Calculated properties

Formula  Symmetry  Case  Theory  Remark  Result
Al2 As1 In4 Sb5  P3m1, No. 156  -  DFT (PBEsol)  without LO-TO splitting  highest phonon wavenumber at q = 0 (without LO–TO splitting) 312 cm-1
In1 K2 O4 Tl1  P2/m, No. 10  -  DFT (PBEsol)  -  G_VRH 42.45 GPa; aggregate Young's modulus Y (VRH) 109.8 GPa; Poisson's ratio (Hill) 0.293; polycrystalline P-wave velocity 4.767 km s⁻¹; speed of sound (shear waves, polycrystal) 2.577 km s⁻¹
MnCuAl  P4/nmm  -  SevenNet-0 (machine-learned potential)  -  lowest optical phonon frequency at Γ (imaginary shown as negative) 130.9 cm-1
Cd1 Rh1 Ru1 Sn1  F-43m, No. 216  at the lattice parameters of RuRhZnSn  PET-OMat-S (machine-learned potential)  without LO-TO splitting  highest phonon wavenumber at q = 0 (without LO–TO splitting) 224 cm-1
Na1 P1 Pt1 S4  I4/mcm, No. 140  under 0.5 GPa pressure  DFT (PBEsol)  without LO-TO splitting  highest phonon wavenumber at q = 0 (without LO–TO splitting) 572 cm-1
Al1 Nb3 Ru4  I4/mmm, No. 139  -  r2SCAN meta-GGA  -  cell volume per atom 15.1 A^3/atom
In2Al2AsBi3  P3m1  on the lattice of In2Al2AsSb3  PET-MAD-S 1.6+D3(BJ) (machine-learned potential)  -  lowest optical phonon frequency at Γ (imaginary shown as negative) 17.58 cm-1
ordered HgSi0.25Ge0.75Te  P3m1, No. 156  -2.25% equibiaxial strain in (0001), other strain components zero  r2SCAN meta-GGA  -  density of states N(E) averaged over approximately EF ± 0.4 eV 0.238 states/eV per atom; mean biaxial stress (tension positive) -1.130 GPa